Computed values

DFT-PBEsol gives TiW2NbO8 (Cmm2) a compression modulus of 271 GPa.